Calculated properties

NbCo2Ru (space group P4/mmm) | SevenNet-0 (machine-learned potential) | lowest zone-center optical phonon frequency (negative if imaginary): 90.28 cm^-1